DFT results

[r2SCAN meta-GGA] IrInO4 [I41md], neutral vacant In site, 24-atom supercell: average nearest-neighbor outward relaxation at the defect site = 0.064 angstrom, displacement d_max of the most displaced host atom = 0.220 angstrom